compound  space group  case  functional  density of states within about 0.2 eV of the Fermi energy [states/eV per atom]
tetragonal Mg4RhNi  P4/mmm  (110) facet, film 11.0 angstroms in thickness  r2SCAN  0.441
Ba2LaAg6  P6/mmm  (10-10) surface, 14.4 Å film  HSE06  0.523